Task: estimate the HSE result for interstitial W in monoclinic HfO2 [P21/c] (charge -1, spin 1/2, about C1 symmetry, nucleus: O with 4 Hf at 2.15 to 2.30 Å and 1 W at 2.28 Å, 2.28 Å from the atom with the most spin).
Answer: net p spin on the atom (in its PAW sphere) 0.003 electrons

Q: What does ωB97M-V/C-PCM//B3LYP-D4 give for the aqueous cleavage of the Si-N bond of SiF-NH at a corner of the cage Si4(NH)6, whose other corners bear H (a cluster model of silicon nitride) by HF2⁻ (3 further explicit waters, etchant at 1 mol/L, associative path) (remark: this method missed its lab check; ωB97M-V's Si-N barriers are far below those from measured etch rates)?
A: The Gibbs energy barrier at 25 °C (largest rise from the reactants or any minimum reached first) is 50.2 kJ/mol and the log10 of the Eyring rate per bond in s⁻¹ (25 °C, 1 mol/L of etchant) is 4.0.

Task: estimate the CCSD(T)-corrected RPA+rSE//r2SCAN+rVV10 result for HCl on β-Si3N4(0001) (6.0 Cl/nm², 6.0 NH/nm²) (0.67 intact molecules per nm²) (remark: not checked against measurements).
Answer: adsorption energy (negative if bound) -0.15 eV

Q: What does r2SCAN+rVV10 give for the band of the symmetric stretch of H bonded to two Ga (mixed with the antisymmetric stretch of H bonded to two Ga; one mode per cell) at the reacting site after the step H2O(g) → OH* + H* (at an adatom and the nearest rest atom (bare Ga and bare Ga)) on clean GaN(0001)-2×2 with Ga adatoms (slab model with a cell area of 1.0 nm²) (remark: the product may have lower forms)?
A: The harmonic wavenumber is 1053 cm-1 and the harmonic wavenumber with D in place of H is 745 cm-1.